Computed values

CdZnGeSe4 [I-4, no. 82], -3% biaxial strain in the (001) plane; TASK (remark: doubtful); hole conductivity effective mass (directional harmonic mean): 0.777 m_0
Ca2BiTaO6 [Amm2, no. 38]; GGA-PBEsol; hole conductivity effective mass (directional harmonic mean): 1.569 m_0
Rb2PdBrCl2I [Amm2]; HSE (remark: doubtful); hole conductivity effective mass (directional harmonic mean): 1.809 m_0
Ag2Bi2O2SSe [P4mm, no. 99]; r2SCAN+D3(BJ); hole conductivity effective mass (directional harmonic mean): 0.466 m_0
Ge2H6O2Se [Cmcm, no. 63]; HSE03 (remark: doubtful); hole conductivity effective mass (directional harmonic mean): 1.400 m_0
HfZr2S3Se3 [R3, no. 146]; MS1; hole conductivity effective mass (directional harmonic mean): 0.380 m_0
C10H12N2 [P21/c, no. 14], at 0.5 GPa; PBEsol+D3(BJ); hole conductivity effective mass (directional harmonic mean): 1.911 m_0
C10H4Cl5NO2S [P-1, no. 2], -3% uniaxial strain along [001], other dimensions held; BEEF-vdW (remark: doubtful); hole conductivity effective mass (directional harmonic mean): 4.595 m_0